| Compound | Space group | Method | ⟨d<sub>NN</sub>⟩ (Mg site, 11-fold coordination) [Å] |
|---|---|---|---|
| monoclinic MgPb | C2/m | PBEsol | 3.271 |